Q³ α-cristobalite SiO2(101) surface (4.9 SiOH nm⁻²), band of the Hf-O stretch of OH bonded to Hf (the higher in wavenumber of 2 such; one mode per cell) at the reacting site before the step Hf-O-H* + SiMe3(NMe2) → Hf-O-SiMe3* + HNMe2 (earlier: HfCl4 binds at O-H and loses Cl as HCl, then H2O replaces the grafted group's Cl with OH, releasing HCl (three times)), supercell cross-section 1.6 nm² by r2SCAN+rVV10 (remark: not checked against measurements; less sure, as it couples to atoms that were held) => absolute IR intensity A per cell (E-field perpendicular to the surface) 76 km/mol